| Compound | Method | Co-C bond length to the leaving ligand in the reactant [Å] | Overall Wiberg-Mayer bond order between the leaving ligand and the rest of the complex | Relaxed force constant of the breaking bond [N/m] | Bader fragment charge of the leaving ligand before dissociation [e] | Electronic dissociation energy to frozen fragments [kJ/mol] |
|---|---|---|---|---|---|---|
| gas-phase reaction CoCp(CO)(PH3) → CoCp(PH3) + CO | PBE0-D3(BJ) | 1.707 | 1.07 | 378 | -0.27 | 168 |